First-principles data

| Crystal | Case | Functional | Remark | Result |
|---|---|---|---|---|
| amorphous Al2O3 with 7.2 OH/nm² | reaction [C2H3O2]* + MoOF4 → F* + [C2H3O2]MoOF3* at a full inhibitor layer of acetic acid (bound by AcOH + OH* → C2H3O2* + H2O; 5.4 per nm²), less one molecule per cell,, supercell area 1.11 nm², p_gas = 10 Pa | transition-state theory on rev-vdW-DF2//r²SCAN+rVV10 | not checked against measurements; an unconfirmed saddle; one patch of a glass that a learned potential made; the reference layer relaxed to a lower form; the slab has a lower form; with estimated vibrations | base-10 logarithm of the unimolecular rate constant from the adsorbed state in s⁻¹ at 400 °C 6.9 |
| amorphous SiO2 with 4.1 OH/nm² | reaction O-H* + Si2H6 → O-SiH3* + SiH4, supercell area 1.45 nm², p_gas = 10 Pa | transition-state theory on optB88-vdW//r²SCAN+rVV10 | r2SCAN+rVV10 missed its lab check on sticking probabilities; a higher saddle may lie on the way; an unconfirmed saddle; one patch of a glass that a learned potential made; the slab has a lower form; with estimated vibrations | base-10 logarithm of the unimolecular rate constant from the adsorbed state in s⁻¹ at 250 °C -6.3 |
| non-crystalline Si3N4 with 4.3 surface NH2 and 4.3 surface NH per square nanometer | reaction [CH3O3S]* + MoO2Cl2 → Cl* + [CH3O3S]MoO2Cl at a full inhibitor layer of methanesulfonic acid (bound by MeSO3H + NH2* → CH3SO3* + NH3; 3.4 per nm²), supercell area 1.16 nm², p_gas = 10 Pa | transition-state theory on ωB97M-V//r²SCAN+rVV10 | not checked against measurements; from a constrained structure, not a true saddle; its edge-sharing tetrahedra may be unusually reactive; one patch of a glass that a learned potential made; the slab has a lower form; with estimated vibrations | base-10 logarithm of the unimolecular rate constant from the adsorbed state in s⁻¹ at 400 °C -5.1 |
| amorphous HfO2 with 6.7 OH/nm² | reaction O-H* + HfCpCl3 → O-HfCl3* + CpH (HfCpCl3 = trichloro(cyclopentadienyl)hafnium) at a full inhibitor layer of bis(dimethylamino)dimethylsilane (bound by SiMe2(NMe2)2 + H* → SiC4H12N* + C2H7N; 1.7 per nm²), supercell area 1.19 nm², p_gas = 10 Pa | transition-state theory on ωB97M-V//r²SCAN+rVV10 | not checked against measurements; one patch of a glass that a learned potential made; with estimated vibrations | base-10 logarithm of the unimolecular rate constant from the adsorbed state in s⁻¹ at 250 °C 0.6 |